Calculated properties

- Bi₂Pd₆P (space group Fm3̄m): r2SCAN 3p-projected electron count per P site in the occupied bands 3.4, P 3p-band center vs. EF (occupied states) -5.25 eV
- tetragonal InKRb₂F₆: r2SCAN 5p-projected electron count per In site in the occupied bands 0.5, occupied In 5p band center relative to the valence band maximum -1.77 eV, 2p-projected electron count per F site in the occupied bands 5.7, occupied F 2p band center relative to the valence band maximum -0.69 eV
- RhPdPt2 (space group P4/mmm): r2SCAN 4d-projected electron count per Rh site in the occupied bands 8.2, Rh 4d-band center vs. EF (occupied states) -2.51 eV, 4d-projected electron count per Pd site in the occupied bands 9.2, Pd 4d-band center vs. EF (occupied states) -3.14 eV, 5d-projected electron count per Pt site in the occupied bands 8.9, Pt 5d-band center vs. EF (occupied states) -3.47 eV
- CmCr₂B₆ (space group Immm): r2SCAN Cm 6d PDOS per atom integrated over occupied states 2.1, Cm 6d band centre vs. EF (occupied states) -4.33 eV, Cm 5f PDOS per atom integrated over occupied states 7.2, Cm 5f band centre vs. EF (occupied states) -2.99 eV, 3d-projected electron count per Cr site in the occupied bands 5.1, Cr 3d-band center vs. EF (occupied states) -2.91 eV
- Y₂LaS₃ (space group P3̄m1): r2SCAN 5d-projected electron count per La site in the occupied bands 2.2, 4f-projected electron count per La site in the occupied bands 0.2, La 4f-band center vs. EF (occupied states) -2.27 eV, 4d-projected electron count per Y site in the occupied bands 2.1, 3p-projected electron count per S site in the occupied bands 4.6, S 3p-band center vs. EF (occupied states) -5.24 eV
- WAg₂Te₄O₁₂ (space group C2/c): r2SCAN 5p-projected electron count per Te site in the occupied bands 1.9, occupied Te 5p band center relative to the valence band maximum -4.76 eV, 2p-projected electron count per O site in the occupied bands 5.0, occupied O 2p band center relative to the valence band maximum -3.31 eV
- NaYCu2P2 (space group P-3m1): r2SCAN 4d-projected electron count per Y site in the occupied bands 2.1, 3d-projected electron count per Cu site in the occupied bands 9.7, Cu 3d-band center vs. EF (occupied states) -3.55 eV, 3p-projected electron count per P site in the occupied bands 4.3, P 3p-band center vs. EF (occupied states) -3.50 eV
- InPtY₄ (space group F4̄3m): r2SCAN 5p-projected electron count per In site in the occupied bands 2.5, In 5p-band center vs. EF (occupied states) -2.04 eV
- VO₂F (space group Pnma): r2SCAN+rVV10 3d-projected electron count per V site in the occupied bands 2.8, occupied V 3d band center relative to the valence band maximum -3.33 eV, 2p-projected electron count per O site in the occupied bands 4.7, occupied O 2p band center relative to the valence band maximum -2.23 eV, 2p-projected electron count per F site in the occupied bands 5.4, occupied F 2p band center relative to the valence band maximum -2.94 eV
- InNiNa₂O₄ (space group P2/m): r2SCAN+U 2p-projected electron count per O site in the occupied bands 5.1, O 2p-band center vs. EF (occupied states) -2.67 eV
- CoGe3 (space group Cmce): r2SCAN 3d-projected electron count per Co site in the occupied bands 8.0, Co 3d-band center vs. EF (occupied states) -2.21 eV, 4s-projected electron count per Ge site in the occupied bands 1.4, Ge 4s-band center vs. EF (occupied states) -8.90 eV, 4p-projected electron count per Ge site in the occupied bands 2.6, Ge 4p-band center vs. EF (occupied states) -4.37 eV
- Ca2Pd4AgSn3 (space group P-4m2): r2SCAN 4d-projected electron count per Pd site in the occupied bands 9.4, Pd 4d-band center vs. EF (occupied states) -3.20 eV, 4d-projected electron count per Ag site in the occupied bands 9.8, Ag 4d-band center vs. EF (occupied states) -4.83 eV, 5s-projected electron count per Sn site in the occupied bands 1.5, Sn 5s-band center vs. EF (occupied states) -7.66 eV
- AuCuSe₂S₂ (space group P2₁/m): r2SCAN 3d-projected electron count per Cu site in the occupied bands 9.7, occupied Cu 3d band center relative to the valence band maximum -2.18 eV, 5d-projected electron count per Au site in the occupied bands 9.2, occupied Au 5d band center relative to the valence band maximum -4.87 eV, 4p-projected electron count per Se site in the occupied bands 4.3, occupied Se 4p band center relative to the valence band maximum -3.80 eV
- RuY₃Ge₂ (space group Pnma): r2SCAN 4d-projected electron count per Y site in the occupied bands 2.0, Y 4d-band center vs. EF (occupied states) -1.91 eV, 4d-projected electron count per Ru site in the occupied bands 7.5, Ru 4d-band center vs. EF (occupied states) -2.01 eV, 4s-projected electron count per Ge site in the occupied bands 1.4, Ge 4s-band center vs. EF (occupied states) -8.47 eV
- Zn₂La₄S (space group C2/m): r2SCAN 3p-projected electron count per S site in the occupied bands 4.4, S 3p-band center vs. EF (occupied states) -4.44 eV
- ScHgKF₆ (space group P3̄1c): r2SCAN 2p-projected electron count per F site in the occupied bands 5.7, occupied F 2p band center relative to the valence band maximum -1.83 eV